First-principles data

Task: estimate the LAK result for HfTaTi2O8 (C2/m).
Answer: net magnetic moment μ 0.08 Bohr magnetons per atom